Computed values

Formula; Symmetry; System; Method; Remark; Electron affinity [eV]; expt.
SnHfO3; R-3; atomically thin sheet, number of layers: 2; BLYP; doubtful: the result may have an error that comes from the set-up or the analysis; 2.36; -
ordered In0.5Ga0.5P(100) surface; Pmn21; film thickness 4.0 Å; PBEsol; -; 3.76; -
rock-salt SrS; Fm-3m; (110) surface, 12.7 Å film; revPBE+D3(BJ); -; 1.81; -
InGa2N3(100) surface; Cmc21; film thickness 14.9 Å; PBEsol; -; 4.94; -
Al2B3P5; Cm; (010) surface, 3.4 Å film; PBEsol; -; 4.22; -
rh-In2O3(0001) surface; -; film thickness 7.4 Å; PBE; -; 5.08; In2O3 (Ia-3): electron affinity 4.5 eV
β-SnTe(001) surface; -; film thickness 6.3 Å; PBEsol; -; 3.41; SnTe (cubic, Fm-3m): electron affinity 4.5 eV (298 K)
chalcopyrite MgSiN2; I-42d; (110) surface, 6.5 Å film; PBE; -; 2.92; -
zinc-blende AlP(110) surface; -; film thickness 15.5 Å; revPBE+D3(BJ); -; 4.48; -
ZrSnSSe3; Cm; atomically thin sheet, 1-layer-thick film; r²SCAN; -; 5.24; -
ilmenite CdSnO3(0001) surface; -; film thickness 20.0 Å; vdW-DF-cx; -; 4.98; -
NaHS(100) surface; P21/m; film thickness 11.3 Å; LDA; -; 2.18; -